Simulation summary

With DFT-PBEsol, we obtain for the ScVB4(10-12) surface (P6/mmm, No. 191) a surface energy γ of 3.0 J m⁻². Calculations on the (11-22) surface of Th2ReAl3 (P63/mmc) with r2SCAN+rVV10 yield a surface energy γ of 1.8 J m⁻². With DFT (r2SCAN), we obtain for the SrPdSi(100) surface (P213, No. 198) a surface energy γ of 1.1 J m⁻². Calculations on the Zr4Zn2O(311) surface (Fd-3m, No. 227) with DFT (r2SCAN) yield a surface energy γ of 1.9 J m⁻². With r2SCAN+rVV10, we obtain for the chalcopyrite MgGeAs2(001) surface a surface energy γ of 0.9 J m⁻². With r2SCAN+rVV10, we obtain for the Pt17GeO36(0001) surface (P-3m1, No. 164) a surface energy γ of 0.3 J m⁻². Calculations on the MnNi4Ga3(0001) surface (R-3m, No. 166) with DFT (r2SCAN) yield a surface energy γ of 1.5 J m⁻². With DFT (r2SCAN), we obtain for the (107) surface of Zr2Nb2Rh (I4/mmm) a surface energy γ of 2.0 J m⁻². Calculations on the TaW4(310) surface (I4/m, No. 87) with DFT (r2SCAN) yield a surface energy γ of 3.4 J m⁻². Calculations on the (110) surface of Gd2Zn (I4/mmm) with DFT (r2SCAN) yield a surface energy γ of 1.1 J m⁻². Calculations on the scheelite-type SmVO4(123) surface with DFT (r2SCAN) yield a surface energy γ of 1.1 J m⁻². With DFT (r2SCAN), we obtain for the (110) surface of Nb3Al2N (P4132) a surface energy γ of 2.3 J m⁻².